Computed values

- Ni5Sb (space group Cmme): r²SCAN net spin moment 0.0 μ_B/atom
- Hf2NiSi (space group P21/m): r²SCAN minimum nickel–silicon bond distance d_min 2.34 Å, minimum hafnium–nickel bond distance d_min 2.64 Å
- C12H8N2O6S (space group Pmn21): r2SCAN+SOC bandgap (r2SCAN, SOC included) 3.07 eV
- Sr2Pd3Ga4Ge (space group P-4m2): r²SCAN D(EF) 0.48 per eV per atom
- rubidium metaarsenite (space group Pbcm): r²SCAN first-order pressure coefficient of the electronic gap -50.9 meV/GPa, calculated volume deformation potential of the band gap aV 0.93 eV, calculated direct-gap volume deformation potential aV 0.83 eV, bulk modulus (K) 18.2 GPa
- RbCo2As2 (space group I4/mmm): r²SCAN mean Bader charge on rubidium atoms 0.76 e, mean Bader charge on cobalt atoms 0.12 e, mean Bader charge on arsenic atoms -0.50 e
- Ac3Si2O7Cl3 (space group P21): r²SCAN occupation n_2p per O atom 5.0, O 2p-band center vs. VBM (occupied states) -2.05 eV, occupation n_3p per Cl atom 5.3, Cl 3p-band center vs. VBM (occupied states) -1.37 eV
- PdInGa3 (space group P21/m): r²SCAN absolute value of the nuclear quadrupole coupling constant of indium 188 MHz, In NQR frequency ν_NQR (highest line) 29.7 MHz
- CsMgNpTe3 (space group Cmcm): r2SCAN+rVV10 effective valence band density of states (300 K) 4.7e+19 per cm³, splitting between the top valence band and the next same-spin band 0.00 eV, absolute energy difference between the majority- and minority-spin VBMs 1.04 eV
- Ba3SnGe2O8 (space group P-3m1): r²SCAN V/N 17 Å³ per atom
- AgBiP2O7 (space group P21/c): HSE06 calculated smallest valence-to-conduction band separation at the same k-point 4.78 eV, calculated band gap with SOC 4.05 eV, calculated minimum direct band gap with spin-orbit coupling 4.05 eV
- Hf5Ge2Sb2 (space group Cmce): r²SCAN D(EF) 0.37 per eV per atom
- MnPd7As2Te2 (space group I4/mmm): r²SCAN average Bader volume per Mn atom 11.1 Å³, average Bader volume per Pd atom 17.6 Å³, average Bader volume per As atom 19.5 Å³, average Bader volume per Te atom 26.7 Å³
- VCo2Pt6 (space group C2/m): r²SCAN free-carrier plasma frequency 3.90 eV, rms band velocity at the Fermi level 3.34 ×10⁵ m/s, resistivity–mean free path product (ρλ) 12.1 ×10⁻¹⁶ Ω m², ωp,min 3.48 eV, ħω_p (max) 4.13 eV, ρλ product along the best axis 10.6 ×10⁻¹⁶ Ω m²
- double perovskite Sr2MgReO6: r²SCAN reflectance (λ = 450 nm) 18 %, reflectance (λ = 550 nm) 14 %, reflectance (λ = 633 nm) 12 %, reflectance (λ = 650 nm) 11 %
- BaSrAsBr (space group R3m): HSE06 calculated bandgap energy 1.9 eV
- CaCeCu2Si2 (space group P-3m1): HSE06 calculated bandgap energy 0.0 eV
- KCuFe2Cl8 (space group P-3): r2SCAN+U+rVV10 conduction-band effective mass 17.00 m₀
- Y3Zn3Ge2 (space group Cmcm): r²SCAN free-carrier plasma frequency 2.78 eV, rms band velocity at the Fermi level 3.88 ×10⁵ m/s, resistivity–mean free path product (ρλ) 25.7 ×10⁻¹⁶ Ω m², ωp,min 2.15 eV, ħω_p (max) 3.62 eV, ρλ product along the best axis 15.7 ×10⁻¹⁶ Ω m²
- CaZn11Al (space group C2/m): r²SCAN ρλ along the worst axis 20.6 ×10⁻¹⁶ Ω m²
- SrCaPtAg (space group F-43m): r²SCAN occupation n_5d per Pt atom 9.5, EF-referenced center of mass of the occupied Pt 5d partial DOS -2.74 eV, occupation n_4d per Ag atom 9.9, EF-referenced center of mass of the occupied Ag 4d partial DOS -5.27 eV
- Y2Mg3Cu (space group R-3m): r²SCAN absorption cross section per particle volume (C_abs/V) for a small sphere immersed in water, 400 to 700 nm 27 μm²/μm³, absorption cross section per particle volume (C_abs/V) for a small sphere immersed in water, 700 to 1350 nm 4.4 μm²/μm³
- Sc3Ni2Al (space group Fd-3m): r²SCAN interband contribution to ε2 at 0.5 eV 74, interband contribution to ε2 at 0.75 eV 47, interband contribution to ε2 at 1 eV 39, interband contribution to ε2 at 1.25 eV 32, interband contribution to ε2 at 1.5 eV 33, interband contribution to ε2 at 2 eV 20
- diantimony triselenide (space group Fdd2): HSE06 calculated bandgap energy 0.5 eV; vs lab value: Sb2Se3 (orthorhombic, Pnma): band gap 1.2 eV
- Na2Pb3HfSe6 (space group C2/m): r2SCAN+rVV10 minimum hafnium–selenium bond distance d_min 2.69 Å, minimum sodium–selenium bond distance d_min 2.95 Å, minimum lead–selenium bond distance d_min 2.95 Å
- Cu2Cd3Cl8 (space group C2/m): r2SCAN+rVV10 V/N 23 Å³ per atom
- La2Pd4AsP3 (space group P-4m2): r²SCAN minimum palladium–phosphorus bond distance d_min 2.40 Å, minimum palladium–arsenic bond distance d_min 2.48 Å, minimum lanthanum–palladium bond distance d_min 3.25 Å
- CuVO3F (space group P-1): HSE06 calculated bandgap energy 3.4 eV
- NaTaSiO5 (space group C2/c): r²SCAN mean Bader charge on sodium atoms 0.90 e, mean Bader charge on tantalum atoms 3.12 e, mean Bader charge on silicon atoms 3.32 e, mean Bader charge on oxygen atoms -1.47 e
- C3H6S4 (space group P21/c): r2SCAN+rVV10 occupation n_2p per C atom 3.3, C 2p-band center vs. VBM (occupied states) -6.11 eV, occupation n_1s per H atom 0.6, H 1s-band center vs. VBM (occupied states) -6.06 eV, occupation n_3p per S atom 4.1, S 3p-band center vs. VBM (occupied states) -3.05 eV
- Sc4Mo3 (space group Cmme): r²SCAN mean Bader charge on scandium atoms 1.16 e, mean Bader charge on molybdenum atoms -1.55 e
- Li4CrU3S8 (space group C2/m): r²SCAN mean Bader charge on lithium atoms 0.91 e, mean Bader charge on chromium atoms 1.21 e, mean Bader charge on uranium atoms 1.95 e, mean Bader charge on sulfur atoms -1.34 e